DFT results

- Ba3Zr2SnO9 [P-3m1]: r²SCAN (remark: doubtful) harmonic mean of the directional hole effective masses 1.228 m0
- trigonal Sn3TiC4 [P3m1, trigonal]: PBEsol harmonic mean of the directional hole effective masses 0.444 m0, Hill-averaged shear modulus GH 71.73 GPa, Young's modulus (Voigt–Reuss–Hill average) 184.5 GPa, elastic tensor component C11 264.2 GPa, elastic tensor component C12 102.3 GPa
- SrPdCl6 [R-3]: N12 (remark: doubtful) harmonic mean of the directional hole effective masses 2.870 m0
- trigonal BiNb2Li3O9 [P-3m1, trigonal]: r²SCAN harmonic mean of the directional hole effective masses 1.695 m0
- monoclinic ZrTl2Cl4Br2 [C2/m, monoclinic]: WC harmonic mean of the directional hole effective masses 1.590 m0
- rhombohedral AlIn3Mg2O8 [R-3m, rhombohedral]: PBEsol harmonic mean of the directional hole effective masses 1.313 m0, Hill-averaged shear modulus GH 66.33 GPa, Young's modulus (Voigt–Reuss–Hill average) 173.2 GPa, elastic tensor component C11 243.6 GPa, elastic tensor component C12 107.9 GPa
- cubic BaKSb [F-43m, cubic]: PBEsol+D3(BJ) (remark: doubtful) harmonic mean of the directional hole effective masses 0.999 m0
- orthorhombic Sr3BrCl5 [Amm2, orthorhombic]: r²SCAN (remark: doubtful) harmonic mean of the directional hole effective masses 2.232 m0
- tetragonal Al3CuP2S2 [P-4m2, tetragonal]: PBEsol harmonic mean of the directional hole effective masses 0.647 m0, Hill-averaged shear modulus GH 39.41 GPa, Young's modulus (Voigt–Reuss–Hill average) 103.0 GPa, elastic tensor component C11 155.9 GPa, elastic tensor component C12 42.56 GPa
- hexagonal Li6AsSb [P-6m2, hexagonal]: LDA harmonic mean of the directional hole effective masses 0.422 m0
- trigonal IrCsSe2 [P-3m1, trigonal]: PBEsol harmonic mean of the directional hole effective masses 0.815 m0, Hill-averaged shear modulus GH 34.58 GPa, Young's modulus (Voigt–Reuss–Hill average) 87.84 GPa, elastic tensor component C11 126.9 GPa, elastic tensor component C12 43.57 GPa
- hexagonal W2Se3Te [P-6m2, hexagonal]: LDA harmonic mean of the directional hole effective masses 0.782 m0
- monoclinic SnGe2Br6 [C2/m, monoclinic]: optB88-vdW (remark: doubtful) harmonic mean of the directional hole effective masses 1.557 m0
- CsCaSb [P4/nmm]: r²SCAN harmonic mean of the directional hole effective masses 2.542 m0
- tetragonal GaKSiS4 [I-4, tetragonal]: LDA harmonic mean of the directional hole effective masses 1.612 m0, Hill-averaged shear modulus GH 16.29 GPa, Young's modulus (Voigt–Reuss–Hill average) 41.16 GPa, elastic tensor component C11 60.64 GPa, elastic tensor component C12 17.11 GPa
- CsK2I3 [P-3m1]: r²SCAN harmonic mean of the directional hole effective masses 1.361 m0
- tetragonal NbTl2RbSe4 [I-42m, tetragonal]: PBEsol harmonic mean of the directional hole effective masses 0.495 m0, Hill-averaged shear modulus GH 5.27 GPa, Young's modulus (Voigt–Reuss–Hill average) 14.54 GPa, elastic tensor component C11 53.83 GPa, elastic tensor component C12 9.26 GPa
- trigonal SnSrSeO6 [P312, trigonal]: LDA harmonic mean of the directional hole effective masses 4.343 m0
- CaMgY4O8 [Amm2]: vdW-DF-cx (remark: doubtful) harmonic mean of the directional hole effective masses 1.237 m0
- MgTiRhAl [F-43m]: GLLB-SC (remark: doubtful) harmonic mean of the directional hole effective masses 1.090 m0
- tetragonal ZnMgLi2Sb2 [P-4m2, tetragonal]: LDA harmonic mean of the directional hole effective masses 0.168 m0
- tetragonal CdCu2O4 [I41/amd, tetragonal]: r²SCAN (remark: doubtful) harmonic mean of the directional hole effective masses 1.813 m0
- orthorhombic SnBa3S4 [Pmm2, orthorhombic]: SG4 harmonic mean of the directional hole effective masses 0.479 m0
- trigonal Zn3Cd2MgSe6 [P3m1, trigonal]: mBJ harmonic mean of the directional hole effective masses 0.593 m0